First-principles data

Formula; Space group; Case; Functional; Cleaving energy [J/m2]
cadmium dichloride; R-3m, #166; two-dimensional structure, number of layers: 2; PBE+D3(BJ); 0.20
Ge2SSe; Pmc21, #26; two-dimensional structure, number of layers: 4; rVV10; 0.51